DFT results

Q: What does r²SCAN+rVV10 give for wurtzite BeO?
A: The calculated E<sub>g</sub> (direct) is 8.505 eV.
When it is measured, the band gap is 10.5 eV (wurtzite, approximate value).

Q: What does PET-OMat-S (machine-learned potential) give for BeMnS2 [I-42d] (at 4.5 GPa)?
A: The cell volume per atom is 16.9 Å³ per atom.

Task: estimate the HSE06@PBE result for wurtzite SiGe.
Answer: calculated E<sub>gap</sub> 0.97 eV
Experiment gives Si0.5Ge0.5 (alloy, amorphous) an optical gap of 1.45 eV (film, hydrogenated a-Si,Ge:H, about 50 at.% Ge, glow discharge, Tauc plot).

Task: estimate the DFT-HSE06 result for Ba3RuFe2Se9 [P-3m1] (remark: doubtful).
Answer: cell volume per atom 25.3 Å³ per atom

Task: estimate the LDA+U result for Cd2 O4 S1 [P2/c].
Answer: hole effective mass m<sub>h</sub>* harmonically averaged over directions 0.500 m_0

Task: estimate the PET-MAD-S 1.6 (machine-learned potential) result for HgBe4SSe4 [R3m].
Answer: lowest zone-centre optic mode frequency (negative when imaginary) 28.41 cm^-1

Q: What does DFT-PBEsol give for Al2 B2 P3 Sb1 [Cm]?
A: The lowest zone-centre optic mode frequency (negative when imaginary) is 106.5 cm^-1.

Q: What does DFT-r2SCAN give for O3 Ru1 Sr1 [I4/mcm]?
A: The formation energy per atom is -2.05 eV atom⁻¹.

Task: estimate the MACE-MPA-0 (machine-learned potential) result for Co2 Pt3 [C2/m] (remark: without LO-TO splitting).
Answer: highest phonon wavenumber at q = 0 (without LO–TO splitting) 198 cm^-1

Task: estimate the TM result for Fe1 N1 Ti2 [P6<sub>3</sub>/mmc] (on the lattice of Hf2FeN).
Answer: calculated E<sub>gap</sub> 0.00 eV

Q: What does DFT-PBEsol give for Ac1 Mn1 O6 Te1 [P312]?
A: The calculated E<sub>gap</sub> is 0.32 eV.

Task: estimate the optPBE-vdW result for YTaO4 [Cmc21].
Answer: Debye temperature Θ<sub>D</sub> from the average sound velocity 439.7 K